Ta2N (No. 162), Ru dissolved, rich limits set by the pure elements or spontaneous vacancies, ignoring other compounds
functional: RPBE on r2SCAN geometries
remark: the same calculation in r2SCAN missed its lab check
equilibrium activation energy of diffusion by Ta vacancies, from its most stable site (Ta-rich): 4.93 eV
equilibrium activation energy of diffusion by Ta vacancies, from its most stable site (N-rich): 3.75 eV

TaN (No. 187), Al dissolved, rich limits set by the pure elements or spontaneous vacancies, ignoring other compounds
functional: optB86b-vdW on r2SCAN geometries
remark: the same calculation in r2SCAN missed its lab check; this route is in doubt
equilibrium activation energy of diffusion by Ta vacancies, from its most stable site (Ta-rich): 6.50 eV
equilibrium activation energy of diffusion by Ta vacancies, from its most stable site (N-rich): 3.83 eV

TaSi2 (No. 180), Ti dissolved, rich limits set by the pure elements or spontaneous vacancies, ignoring other compounds
functional: RPBE on r2SCAN geometries
remark: the same calculation in r2SCAN missed its lab check; this route is in doubt
equilibrium activation energy of diffusion by Ta vacancies, from its most stable site (Ta-rich): 8.28 eV
equilibrium activation energy of diffusion by Ta vacancies, from its most stable site (Si-rich): 6.94 eV